* gaseous ZrCpMe2, name: (cyclopentadienyl)dimethylzirconium: ωB97X-D3(BJ) Hirshfeld charge on the Zr atom 0.53 e, Hirshfeld charge on the cyclopentadienyl ligand -0.04 e, Hirshfeld charge on each methyl ligand -0.24 e, Hirshfeld spin population on the Zr atom 0.86, Hirshfeld spin population on the cyclopentadienyl ligand 0.11, Hirshfeld spin population on each methyl ligand 0.02
* gaseous ZrCp(NMe2)⁺, doublet, rearranged, cation of: (cyclopentadienyl)(dimethylamido)zirconium: ωB97X-D3(BJ) Hirshfeld charge on the Zr atom 0.73 e, Hirshfeld spin population on the Zr atom 0.88
* gaseous ZrCl3⁻, singlet, anion of: zirconium trichloride: ωB97X-D3(BJ) (remark: a ground state's spin is unsure) Hirshfeld charge on the Zr atom 0.01 e, Hirshfeld charge on each Cl atom -0.34 e
* gaseous ZrOF2⁺, doublet, cation of: difluorooxozirconium: ωB97X-D3(BJ) Hirshfeld charge on the Zr atom 1.47 e, Hirshfeld charge on the O atom -0.12 e, Hirshfeld charge on each F atom -0.18 e, Hirshfeld spin population on the Zr atom 0.04, Hirshfeld spin population on the O atom 0.94, Hirshfeld spin population on each F atom 0.01